DFT results

## Ir in Fm-3m, adsorbed atomic N on the (111) surface, unreconstructed, with the B step (close-packed, with a triangular microfacet), on the vicinal (332) surface with terraces 12.5 Å wide, one N per 8.1 Å of step, with N at the step, bonded to 2 Ir of the step's edge
RPBE on rescaled PBEsol geometries results
remark: not checked against measurements
relative energy ΔE with respect to the most favorable terrace site: -0.44 eV

## Ge(100)-(2×1):H (one H on each dimer atom) after adsorbing 0.8 HCl per nm², simulation cell with a 1.28 nm² cross-section parallel to the surface
r2SCAN+rVV10 results
remark: a rebuilt layer, which a real surface needn't reach; this method missed its lab check on level shifts
modification-induced vacuum level shift, measured against the potential deep inside the slab: 0.30 eV

## shorted parallel-plate capacitor made of (0001)-oriented WZ Ga0.67Sc0.33N and (111)-oriented, tantalum-terminated TaC electrodes, film thickness 8 cation planes, less abundant cation ordered in zigzag chains, rock-salt-structured TaC strained in-plane to match the film, atomically sharp interfaces, single-domain state
r2SCAN+rVV10 results
remark: not checked against measurements
minimum in-plane principal strain applied to the electrode to match the film (positive for tension): 4.9 %
upper principal value of the electrode's lattice-mismatch strain when fitted to the film (positive if stretched): 5.0 %

## pristine GaAs (110) facet, Zr atom (bonded to 3 N and 5 C, and to As of the surface) of intact adsorbed ZrCp(NMe2)3, adsorbate coverage of 0.74 per nm²
HSE06 ΔSCF on r2SCAN+rVV10 geometries results
remark: its lab check passed, but had no case like this; its calibration, in a metal, may not carry over; less sure for a transition metal in a compound
Zr 3d5/2 core ionization energy (relative to the vacuum level of the surface with no adsorbate, calibrated using one experimental peak): 185.77 eV

## Si(111) with a full monolayer of H, one bound to each top Si atom, S atom (bonded to 2 Si of the surface) of adsorbed atomic S, adsorbate coverage of 0.87 per nm²
r2SCAN ΔSCF on r2SCAN+rVV10 geometries results
remark: not checked against measurements; at best metastable, as a reacted form is lower; a bond of the surface opens
S 2p3/2 BE shift from S with 2 bonded H neighbors in H2S vapor: -3.93 eV
S 2p3/2 CLS in the initial-state approximation, relative to S bonded to 2 H in an isolated H2S molecule: -0.39 eV
final-state contribution to the S 2p3/2 core-level shift relative to S bonded to 2 H in gas-phase H2S: -3.54 eV

## surface SiH3CH3 splitting into CH3 and SiH3, all adsorbed, on Co/Si-terminated CoSi(100) precovered with 2.6 acac per nm², 1.56 nm² cell, acac: acetylacetonate
harmonic transition-state theory on RPBE//rev-vdW-DF2 results
remark: no saddle, and the path may rise further; the reactant is unbound in this method, so this means little
log10 of the forward rate constant in s⁻¹ at 200 °C: -5.1
log10 of the forward rate constant in s⁻¹ at 300 °C: -2.5
log10 of the forward rate constant in s⁻¹ at 400 °C: -0.6

## Al(C2H5)2Cl* on Al/Ni-terminated NiAl(110)
optB88-vdW//rev-vdW-DF2 results
remark: the same calculation in rev-vdW-DF2 missed its lab check on binding energies
Gibbs adsorption energy within the harmonic approximation at 200 °C and 10 Pa: -0.10 eV
Gibbs adsorption energy within the harmonic approximation at 300 °C and 10 Pa: 0.17 eV

## 4-atom rhenium cluster on the bare (001) face of β-Mo2N, most stable structure that is 3D or stands on the surface
PBEsol results
minimum Re–Re distance within the cluster: 2.31 Å
shortest adsorbate–N(surface) distance: 2.02 Å
Q_Bader of the cluster: -0.50 e
total Hirshfeld spin moment of the cluster: 0.0 Bohr magnetons
cluster adhesion energy referenced to the unrelaxed gas-phase cluster in its supported shape (positive means bound): 14.36 eV

## Al7BN8 in Cm, Nb on Al's site, an ordered alloy, on the 4b site with 4 N neighbours at a mean 1.90 Å
DD-RSH-CAM results
ZPL energy for hole capture by the +1 charge state: 3.43 eV
reorganization energy for hole capture by the q = +1 defect: 1.39 eV
average phonon energy for hole capture in charge state +1: 68 meV
lower-bound Huang-Rhys factor for capture of a hole by the defect with charge +1: 20.3
classical nonradiative hole-trapping barrier (defect charge +1 before capture): 0.75 eV
PL peak position for radiative hole capture by the +1 charge state: 2.04 eV

## monoclinic HfO2 in P21/c, Mg on Hf's site next to Ta on Hf's site, charge -2, spin 1/2, about C1 symmetry
r2SCAN on HSE06 geometries results
net spin magnetization summed over all Hf sites: 0.12 electrons
net spin magnetization summed over all Mg sites: 0.00 electrons
net spin magnetization summed over all O sites: 0.26 electrons
net spin magnetization summed over all Ta sites: 0.63 electrons

## amorphous InZnO_x (In/Zn = 1/3), Zn atom (bonded to 4 O; 2.13 Å from the defect) at an O vacancy with one H 2.5 Å away (charge -1; as H on metal; the missing O was bonded to 1 In and 3 Zn; the metals nearest to the vacant site are Zn at 1.5 Å, Zn at 1.7 Å, In at 2.1 Å, Zn at 2.1 Å and Zn at 3.1 Å)
HSE06 on r2SCAN geometries results
remark: such values missed their lab check; a learned potential made the glass; it may ionize in a larger cell; metals trap two of the electrons, and in HSE06 such forms are almost never as stable as charge +1
⁶⁷Zn quadrupole coupling constant (C_Q): 20.8 MHz

## Σ3 (111)/[1-10] symmetric tilt boundary in face-centred cubic Au, bicrystal model of 12 sites under tension normal to the boundary plane, in-plane strain held at zero, 0 K, min. width 2.9 Å, boundary-to-boundary distance 14 Å, 450 eV basis cutoff
r2SCAN results
remark: a rearranged structure's, as it gave way in part first, so it may depend much on the loading steps
average transverse stress at the stress maximum along the load axis, positive in tension: 11.3 GPa
shear component of the traction on the boundary plane at the maximum normal stress: 0.4 GPa

## substitutional Sc at a site 1.2 Å below the Rh(110) surface
rev-vdW-DF2 results
remark: this method missed its lab check on pure metals
Sc-for-Rh substitution energy vs. solid scandium and rhodium: -2.49 eV

## zinc-blende ZnSe in F-43m
r2SCAN results
diagonal element of the isotropic on-site force-constant matrix of Se: 8.8 eV/Å²

## GaN(0001) with θ(OH) = 0.75 and θ(H2O) = 0.25 per top-layer Ga atom, reaction O-H* + TiCl4 → O-TiCl3* + HCl (first ligand exchange), cell cross-section 1.05 nm² parallel to the surface
transition-state theory on rev-vdW-DF2//r2SCAN+rVV10 results
remark: r2SCAN+rVV10 missed its lab check on barriers; a higher saddle may lie on the way; other bonds change too; the polar slab has an unscreened field; the saddle may be that of another motion
log10 k_ads→TS (k in s⁻¹) at 400 °C: 3.8

## 4H-SiC in P63mc, Mg on Si's site next to Mg on Si's site, on the hexagonal site of Si and the quasi-cubic site of Si, net spin 2 μB at charge 0 and 3 μB at charge -1, in a metastable form at charge -1
HISS + one-dimensional multiphonon theory with HSE06 coupling results
remark: the spin is unsure; may be a broken-symmetry spin state; from an extrapolated curve; near or past the s-wave limit, so it only shows fast capture; depends on where the coupling is taken; such values missed their lab check badly, and real capture can be far faster
direct non-radiative multiphonon capture cross-section for holes at 300 K, defect initially in charge state -1: 1.5e-14 cm²